DFT results

compound & symmetry & case & method & remark & relative volume change [%] \\
\hline
α-quartz SiO2 & P3221 & at 16 GPa & DFT-PBEsol & - & -22.61 \\
Ga2 Mn1 Pt4 Re1 & R$\bar{3}$m & pressure: 1.5 GPa & DFT-PBEsol & doubtful: the cell may not be fully relaxed & -0.483 \\
AgGaOTe & R3m & at 2 GPa & DFT (LDA) & - & -3.865 \\
Bi2 Sb2 Sn1 Te7 & P$\bar{3}$m1 & pressure: 0.5 GPa & PBE+D3(BJ) & - & -1.158 \\
Ba2BiTaO6 & P4/mmm & at 8 GPa & DFT (LDA) & - & -5.137 \\
CdZnTe2 & P3m1 & at 6 GPa & DFT-PBEsol & - & -10.02 \\